Computed values

Formula	Space group	Case	Functional	Longest Ac bond length in the first coordination shell [Å]	Mean ε_trans [%]
Cs2Ac2SeS3	No. 6	ε_[100] = +1.6%, uniaxial	DFT (r2SCAN)	3.155	-0.431